Calculated properties

## TiAl3-type TaNi₃
HSE06 results
minimum optical phonon frequency ω_min at the Γ point (imaginary modes negative): 163.2 cm^-1

## SrAu3Ag2 (space group P6/mmm)
MS2 results
calculated Eg: 0.00 eV

## Ga₂ScAsS₃ (space group Cm)
evGW@r2SCAN results
calculated Eg: 2.61 eV

## Lu₂ScSn₃O₆ (space group C2/m)
HISS results
calculated Eg: 0.00 eV

## ordered Ga₀.₇₅Al₀.₂₅P₀.₅As₀.₅ (space group P3m1), uniaxial strain ε = +1.6% along [11̄00]
MACE-MPA-0 (machine-learned potential) results
E_strain: 1.807 meV per atom
uniaxial stress σ (positive in tension): 1.632 GPa

## InGaB2N4 (space group Amm2), +1.2% uniaxial strain along [010]
GGA-PBEsol results
cell volume per atom: 9.3 Å3/atom

## Ba2ZrS2Se2 (space group I4/mmm)
r²SCAN results
remark: doubtful
harmonic mean of the directional hole effective masses: 0.856 m0

## SrMgZnIn₂ (space group I4̄m2)
r²SCAN results
calculated Eg: 0.00 eV